Calculated properties

Calculations on Co$_6$Fe$_3$AlIn$_2$ (space group Immm, #71) with MACE-MPA-0 (machine-learned potential) yield a transverse speed of sound in a polycrystal of 3.004 km/s and an elastic Debye temperature of 428.3 K.
With PET-OMat-S (machine-learned potential), we obtain for Al$_6$B$_2$N$_2$AsP$_5$ (space group P1, #1) a transverse speed of sound in a polycrystal of 4.523 km/s and an elastic Debye temperature of 592.5 K.
With SevenNet-0 (machine-learned potential), we obtain for Sc$_6$PtSeS (space group P$\bar{6}$, #174) a transverse speed of sound in a polycrystal of 2.401 km/s and an elastic Debye temperature of 299.2 K.
Calculations on CuInSeS (space group Cc, #9) with LDA yield a transverse speed of sound in a polycrystal of 2.197 km/s and an elastic Debye temperature of 262.6 K.